Simulation summary

GGA-PBEsol predicts that the (010) face of Ru3CoNi2 in Cm, no. 8 (film thickness 3.9 Å) has a magnetic moment of 0.4 Bohr magnetons per atom.
DFT-LDA predicts that Cr2ZrS4 in C2/m has a magnetic moment of 0.8 Bohr magnetons per atom.
r²SCAN predicts that CoCu4 in R-3m, no. 166 has a magnetic moment of 0.4 Bohr magnetons per atom.
r2SCAN-L predicts that cubic SrRuO3 has a magnetic moment of 0.4 Bohr magnetons per atom. In the lab, SrRuO3 (orthorhombic perovskite, Pnma) shows a saturation moment per atom of 0.28 μB.
r²SCAN gives ordered Mo0.5W0.5IrRh3Ni3 in I-42m, no. 121 a magnetic moment of 0.4 Bohr magnetons per atom.
vdW-DF2 predicts that a nanosheet of Mg2CoBr6 in P-31m, no. 162 (1-layer-thick film) has a magnetic moment of 0.3 Bohr magnetons per atom.
HSE gives the (100) face of VGeSb in P4/nmm, no. 129 (film thickness 3.6 Å) a magnetic moment of 0.7 Bohr magnetons per atom.
r²SCAN gives the (110) face of MgSc3Fe2 in P4/mmm, no. 123 (film thickness 6.6 Å) a magnetic moment of 0.5 Bohr magnetons per atom.
GGA-PBEsol gives Co10MoWSi8 in I4/mmm a magnetic moment of 0.2 Bohr magnetons per atom.
optB88-vdW predicts that a nanosheet of AgP2VS6 in P2/c, no. 13 (N = 2 layers) (remark: not the ground state) has a magnetic moment of 0.2 Bohr magnetons per atom.
r²SCAN predicts that ZrFeNiPd3 in R3m, no. 160 has a magnetic moment of 0.6 Bohr magnetons per atom.
HSE predicts that the (001) face of Mn2Pt6Ni in Fmmm, no. 69 (film thickness 5.8 Å) (remark: not the ground state) has a magnetic moment of 1.3 Bohr magnetons per atom.
r²SCAN predicts that the (11-20) face of double hexagonal close-packed FeH (film thickness 5.2 Å) has a magnetic moment of 1.4 Bohr magnetons per atom.
PBEsol+SOC gives the (001) surface of LiUN2 in I41/amd (13.8 Å film) (remark: doubtful) a magnetic moment of 0.1 Bohr magnetons per atom.
PBEsol+SOC gives TaVRuAl in F-43m, no. 216 a magnetic moment of 0.7 Bohr magnetons per atom.
GGA-PBEsol gives the (010) face of CoPdNi3 in Cm, no. 8 (film thickness 5.1 Å) a magnetic moment of 0.9 Bohr magnetons per atom.